Computed values

Crystal  Space group  Method  Remark  Result
FeCaP4O12  C2/c  HSE  -  calculated least direct gap 4.46 eV
Pd3Ag2Au6  C2/m  r²SCAN  -  electrons per atom (filled shells, Pd 4d) 9.5; band centre from the Fermi level (filled shells, Pd 4d) -2.15 eV; electrons per atom (filled shells, Ag 4d) 9.9; band centre from the Fermi level (filled shells, Ag 4d) -4.42 eV; electrons per atom (filled shells, Au 5d) 9.8; band centre from the Fermi level (filled shells, Au 5d) -4.16 eV
Er5O4(SeO3)2Cl3  C2/m  HSE  4f levels left out  calculated least direct gap 5.69 eV
Cs5SbO  Immm  r²SCAN+rVV10  -  mean electron mass 0.26 m_e
MoNi4  I4/m  r²SCAN  -  resistivity times mean free path along worst axis 12.5 ×10⁻¹⁶ Ω m²
Sc3MnTl4Se8  R-3m  r²SCAN+rVV10  -  net moment 0.27 μB/atom
Ag3GeI2F6  C2/m  r²SCAN  -  absorption of a small sphere in water (400 to 700 nm) 2.7 μm²/μm³; absorption of a small sphere in water (700 to 1350 nm) 11 μm²/μm³
Ni5MnGe  P4/mmm  r²SCAN  -  mean Bader basin volume (Mn) 10.2 Å³; mean Bader basin volume (Ni) 12.0 Å³; mean Bader basin volume (Ge) 13.9 Å³
Al2Zn2Ag5  P-1  r²SCAN  -  field gradient Vzz (Zn) 3.80 ×10²¹ V/m²; field gradient's asymmetry (Zn) 0.38; quadrupole coupling size (Zn) 11.2 MHz; highest NQR line (Zn) 3.28 MHz; field gradient Vzz (Al) -1.05 ×10²¹ V/m²; field gradient's asymmetry (Al) 0.43
HgCa3Cl8  R-3m  HSE  -  calculated band gap 3.65 eV
MnCoYBaO5  Cm  r²SCAN+U  -  magnetisation 0.16 T; spin polarisation at Fermi level 38 %
ordered Cs0.75K0.25H  Cmmm  r²SCAN+rVV10  -  calculated least direct gap 2.34 eV
B2 MgEr  -  r²SCAN  -  interband ε2 (0.5 eV) 22; interband ε2 (0.75 eV) 18; interband ε2 (1 eV) 15; interband ε2 (1.25 eV) 20; interband ε2 (1.5 eV) 25; interband ε2 (2 eV) 17
IO2F  P212121  r²SCAN+rVV10  -  mean Bader charge (I) 2.87 e; mean Bader charge (O) -1.10 e; mean Bader charge (F) -0.67 e
InSn5Se6  C2/m  r²SCAN+rVV10  -  electrons per atom (filled shells, In 5s) 1.5; band centre from the Fermi level (filled shells, In 5s) -4.23 eV; electrons per atom (filled shells, In 5p) 1.4; electrons per atom (filled shells, Sn 5s) 1.9; band centre from the Fermi level (filled shells, Sn 5s) -6.24 eV; electrons per atom (filled shells, Sn 5p) 1.8
La2NpN4  Pbam  r²SCAN  -  mean Bader basin volume (La) 19.2 Å³; mean Bader basin volume (Np) 15.3 Å³; mean Bader basin volume (N) 14.6 Å³
V5MnO12  C2  r²SCAN+U  -  site moments (Mn) 4.08 μB
SnBiSe  P3m1  r²SCAN+rVV10 shifted to the HSE06 gap  -  refractive index at long wavelengths 5.98; electronic permittivity 35.8; refractive index at 589 nm 5.29; birefringence at long wavelengths 0.371; birefringence at 589 nm 0.248; onset of direct absorption at 1 per μm 0.42 eV
Ga4Au3Ba  P4/mmm  r²SCAN  -  electrons per atom (filled shells, Ba 5p) 6.0; band centre from the Fermi level (filled shells, Ba 5p) -13.55 eV; electrons per atom (filled shells, Au 5d) 9.6; band centre from the Fermi level (filled shells, Au 5d) -5.13 eV; electrons per atom (filled shells, Ga 4s) 1.4; band centre from the Fermi level (filled shells, Ga 4s) -6.04 eV
GaPdIrMg  F-43m  r²SCAN  -  plasma frequency 5.93 eV; rms Fermi velocity 7.33 ×10⁵ m/s; resistivity times mean free path 11.5 ×10⁻¹⁶ Ω m²
ZnCr4GeN2  P-6m2  r²SCAN  -  field gradient Vzz (Zn) -7.32 ×10²¹ V/m²; field gradient's asymmetry (Zn) 0.35; quadrupole coupling size (Zn) 21.6 MHz; highest NQR line (Zn) 6.33 MHz; field gradient Vzz (Ge) -16.1 ×10²¹ V/m²; field gradient's asymmetry (Ge) 0.23
FeK6F12  R-3  r²SCAN+U  -  field gradient Vzz (K) 1.65 ×10²¹ V/m²; field gradient's asymmetry (K) 0.80; quadrupole coupling size (K) 2.40 MHz; highest NQR line (K) 1.32 MHz; field gradient Vzz (Fe) 1.62 ×10²¹ V/m²; field gradient's asymmetry (Fe) 0.00
RhYLaGe  Amm2  r²SCAN  -  electrons per atom (filled shells, La 5d) 2.2; band centre from the Fermi level (filled shells, La 5d) -2.28 eV; electrons per atom (filled shells, La 4f) 0.2; band centre from the Fermi level (filled shells, La 4f) -1.90 eV; electrons per atom (filled shells, Y 4d) 1.8; band centre from the Fermi level (filled shells, Y 4d) -2.14 eV
PuRbFr2Cl6  Fm-3m  r²SCAN+rVV10  -  volume 37.9 Å³/atom